DFT results

| formula | symmetry | system | method | remark | result |
|---|---|---|---|---|---|
| monoclinic hafnium oxide | P2<sub>1</sub>/c, no. 14 | Ti<sub>i</sub>, total magnetic moment 0 μB for q = +4 and 1 μB for q = +3 | HISS | such barriers missed their lab check, and real ones can be far lower | E<sub>b</sub> (Marcus), electron capture, q = +4 1.19 eV |
| diamond cubic silicon | Fd-3m, no. 227 | Mg<sub>Si</sub>, total magnetic moment 3 μB for q = +1 and 2 μB for q = 0 | DD-r²SCAN | the spin is unsure; such barriers missed their lab check, and real ones can be far lower | E<sub>b</sub> (Marcus), electron capture, q = +1 1.36 eV; Marcus barrier for hole capture in charge state 0 0.01 eV |
| 4H-SiC | P63mc | Ga on Si's site, on the hexagonal site of Si, net spin 1 μB at charge 0 and 0 μB at charge -1 | HISS | the carrier changes its orbital on the way; such barriers missed their lab check, and real ones can be far lower | Marcus barrier for hole capture in charge state -1 0.00 eV |
| beta-Si3N4 | P63/m | As on N's site, on the N site with 3 Si neighbours at a mean 1.73 Å, net spin 0 μB at charge +2 and 1 μB at charge +1 | DD-r²SCAN | one charge is never the lowest (negative U); other motions may carry the capture; such barriers missed their lab check, and real ones can be far lower | Marcus barrier for hole capture in charge state +1 0.03 eV |
| bixbyite indium oxide | Ia-3, no. 206 | Be<sub>In</sub>, In site surrounded by 6 O atoms averaging 2.19 Å away, m<sub>tot</sub>(q = +1) = 2 μB, m<sub>tot</sub>(q = 0) = 1 μB | DD-r²SCAN | the same atoms are lower as another defect; such barriers missed their lab check, and real ones can be far lower | E<sub>b</sub> (Marcus), electron capture, q = +1 0.18 eV |
| alpha-quartz silica | - | C<sub>O</sub>, net magnetization 1 μB (q = +1), 2 μB (q = 0), metastable geometry for q = 0 | DD-r²SCAN | one charge is never the lowest (negative U); one vibration describes it poorly; the carrier changes its orbital on the way; such barriers missed their lab check, and real ones can be far lower | E<sub>b</sub> (Marcus), electron capture, q = +1 0.12 eV |
| β-gallium oxide | - | V<sub>O</sub>–H<sub>i</sub>, O site, CN = 3 (Ga), d<sub>avg</sub> = 1.91 Å, M = 1 μB (q = +2), 0 μB (q = +1), metastable at q = +1 | DD-r²SCAN | one charge is never the lowest (negative U); the pair isn't bound at some charges; such barriers missed their lab check, and real ones can be far lower | E<sub>b</sub> (Marcus), electron capture, q = +2 0.25 eV |
| alpha-Al2O3 | R-3c | interstitial Au, net spin 0 μB at charge +1 and 1 μB at charge 0, in a metastable form at charge +1 | HISS | one charge is never the lowest (negative U); such barriers missed their lab check, and real ones can be far lower | E<sub>b</sub> (Marcus), electron capture, q = +1 0.34 eV |
| monoclinic zirconia | - | Os<sub>Zr</sub>, net magnetization 0 μB (q = -2), 1 μB (q = -3), metastable geometry for q = -2 | HSE06 | a lower electronic state was found; one charge is never the lowest (negative U); the host also self-traps holes; such barriers missed their lab check, and real ones can be far lower | Marcus barrier for hole capture in charge state -3 2.00 eV |
| diamond-cubic germanium | - | Pt<sub>Ge</sub>, total magnetic moment 0 μB for q = 0 and 1 μB for q = -1 | HSE06 | the spin is unsure; the carrier changes its orbital on the way; such barriers missed their lab check, and real ones can be far lower | E<sub>b</sub> (Marcus), electron capture, q = 0 0.06 eV |
| wurtzite GaN | P63mc | Mn on Ga's site next to a vacancy of Ga, net spin 5 μB at charge 0 and 4 μB at charge -1 | r²SCAN | the spin is unsure; a lower electronic state was found; such barriers missed their lab check, and real ones can be far lower | E<sub>b</sub> (Marcus), electron capture, q = 0 0.73 eV; classical h⁺ capture barrier (CCD curve crossing, q<sub>initial</sub> = -1) 0.28 eV; Marcus barrier for hole capture in charge state -1 0.24 eV |
| cubic gallium arsenide | - | Pt<sub>Ga</sub>, total magnetic moment 1 μB for q = 0 and 0 μB for q = -1 | r²SCAN | the spin is unsure; a lower electronic state was found; such barriers missed their lab check, and real ones can be far lower | E<sub>b</sub> (Marcus), electron capture, q = 0 0.08 eV; Marcus barrier for hole capture in charge state -1 0.35 eV |
| cubic indium phosphide | F-43m, no. 216 | Fe<sub>In</sub>, total magnetic moment 5 μB for q = 0 and 4 μB for q = -1 | HISS | this level is far from its measurements; such barriers missed their lab check, and real ones can be far lower | E<sub>b</sub> (Marcus), electron capture, q = 0 2.34 eV; classical h⁺ capture barrier (CCD curve crossing, q<sub>initial</sub> = -1) 0.12 eV; Marcus barrier for hole capture in charge state -1 0.12 eV |